Calculated properties

We ran phonons alone in r2SCAN, at 300 K on CaAu4Zn2 [I4/mmm] and found that its mean free path of electrons at 300 K in r2SCAN is 9.1 nm. When ordered Mg0.2Zn0.8Se [P3m1] is calculated with r²SCAN, the energy of formation is -0.96 eV per atom.